1. Ta3Ru4Zn (P4/mmm): r2SCAN absolute value of eQV_zz/h at the zinc nucleus 0.725 MHz, highest ν$_{NQR}$(Zn) 0.217 MHz
2. BaRuSn$_3$ (I4mm): r2SCAN absolute value of eQV_zz/h at the ruthenium nucleus 32.0 MHz, highest ν$_{NQR}$(Ru) 9.60 MHz
3. RaPdCl$_6$ (R$\bar{3}$m): r2SCAN+rVV10 cell volume per atom 25.7 Å³/atom
4. LaCdB5O10 (P21/c): r2SCAN heat of formation -2.71 eV atom⁻¹